Compound  System  Functional  Remark  ΔE, separated reactants → adsorbed products [eV]
amorphous MoO3 with 4.1 OH per nm² (a model of molybdenum's native oxide), carrying the product of Ru(PhEt)(Et-chd) → Ru(PhEt)* + Et-chd  reaction Ru(PhEt)* + H2 → RuH(PhEt·H)*, 1.46 nm² supercell  HSE06-D3(BJ)//r2SCAN+rVV10  not checked against measurements; one patch of a glass that a learned potential made; the precursor's own reaction is doubtful  -0.39
H-terminated 4H-SiC(0001) (one H per surface Si atom)  reaction Si-H* + Ru(tmm)(CO)3 → Si-Ru(CO)3(tmm·H)* (Ru(tmm)(CO)3 = tricarbonyl(trimethylenemethane)ruthenium), 0.98 nm² supercell  ωB97M-V//r2SCAN+rVV10  not checked against measurements; on the hexagonally stacked one of this polytype's two terraces  -0.24